DFT results

DFT (PBEsol) gives the (110) surface of Mo2IrCo (P4/mmm) (3.8 Å film) a work function of 4.6 eV. HSE12s+SOC gives the (100) face of HfPdGa2 (#62) (t_film = 9.8 Å) a work function of 4.2 eV. DFT-LDA gives the (100) surface of ZrNb2N (P4/nmm) (9.8 Å film) a work function of 3.7 eV. r2SCAN meta-GGA gives the (110) face of Ti3TaCoAl5 (#99) (t_film = 5.9 Å) (remark: doubtful: the cells may be in different spin or electronic states, so their differences needn't come from the stated change) a work function of 4.2 eV. DFT (PBEsol) predicts that the (100) face of WCrB2 (#109) (t_film = 6.0 Å) has a work function of 4.7 eV. DFT (PBEsol) gives the (100) face of Sc6GeTe5 (#12) (t_film = 10.0 Å) a work function of 3.4 eV. DFT (PBEsol) gives a (010) film of WIrCo2 (~9 Å slab cut parallel to {10-10} of the hexagonal parent structure, with Rh occupying the outermost Ir sites) a work function of 4.9 eV. DFT (PBEsol) gives the (010) surface of Li2UTe3 (C2/m) (19.1 Å film) a work function of 4.2 eV. HISS gives the (11-20) face of dimolybdenum carbide (#166) (t_film = 8.9 Å) a work function of 4.0 eV. Experimentally, Mo2C (phase not stated) has a work function of 4.74 eV. r2SCAN meta-GGA gives the (010) face of AuCu4 (#71) (t_film = 5.3 Å) (remark: doubtful: the k-mesh, or the interpolation on it, may be too coarse) a work function of 4.6 eV. r²SCAN+SOC predicts that the (10-10) face of La3Pd2CuIn3 (#189) (t_film = 19.7 Å) has a work function of 2.7 eV. HSE06 hybrid DFT gives the (100) face of Pd2Ni (#139) (t_film = 6.8 Å) a work function of 4.2 eV.